Formula & Symmetry & Method & Volume [Å³/atom] \\
\hline
Sc4Ir3Cd2 & I4/mmm & DFT-r2SCAN & 18.3 \\
rhombohedral ScGeH$_3$CO$_3$ & R-3 & r²SCAN+D4 & 13.0 \\
monoclinic SnAlMgNa$_3$O$_6$ & C2 & DFT-r2SCAN & 10.7 \\
tetragonal Al$_7$In$_8$Cu$_{16}$SbS$_{32}$ & P-4 & r²SCANh & 20.1 \\
Zr8Zn24H & P4/mmm & DFT-r2SCAN & 16.0 \\
monoclinic La$_{38}$As$_{31}$Te$_{10}$ & C2/m & r²SCAN+rVV10 & 31.4 \\
monoclinic Ga$_2$PtK & P2$_1$/c & r²SCAN+rVV10 & 24.3 \\
tetragonal Mg$_2$Cu$_{10}$K$_5$Sb$_4$Se$_2$F$_7$ & I4/mmm & DFT-r2SCAN & 16.4 \\
LiCaB10 & Cmmm & DFT-r2SCAN & 9.4 \\
La2Rh & Pnnm & DFT-r2SCAN & 33.0 \\
Ti2NbOs2Au2 & I4/mmm & DFT-r2SCAN & 15.9 \\
NbNi4Cu4InGa6 & P-43m & r²SCAN+rVV10 & 13.1 \\
tetragonal In$_2$AgTiZr$_4$ & I4/mcm & DFT-r2SCAN & 21.5 \\
monoclinic magnesium gallium selenide & P2/m & r²SCAN+rVV10 & 24.5 \\
rhombohedral Ni$_2$Li$_3$ & R-3m & DFT-r2SCAN & 12.4 \\
monoclinic Al$_2$SbAs & C2 & r²SCAN+rVV10 & 25.8 \\